First-principles data

Calculations on BaCoIrP₂ (space group I-4m2) with r2SCAN yield a total DOS at the Fermi energy calculated with SOC of 0.57 per eV per atom. Calculations on BaAuAlGe2 (space group I4mm) with r2SCAN yield a G of 36.5 GPa, an E-modulus of 93.2 GPa, a transverse contraction ratio of 0.28, a D_calc of 7.41 g/cm3, a modulus of hydrostatic compression of 69.6 GPa and a universal elastic anisotropy (AU) of 0.31. With r2SCAN, we obtain for Sc₂Ni₂Si₃ (space group Cmcm) a cell volume per atom of 14.6 Å³ per atom. Calculations on SrMgInAl₂ (space group Imm2) with r2SCAN yield a plasma frequency of 4.22 eV, a √⟨v_F²⟩ of 8.34 ×10⁵ m/s, a resistivity–mean free path product (ρλ) of 23.9 ×10⁻¹⁶ Ω m², an ωp,min of 2.79 eV, a maximum Drude plasma frequency of 4.86 eV and a product of resistivity and electron mean free path along the most favourable axis of 18.4 ×10⁻¹⁶ Ω m².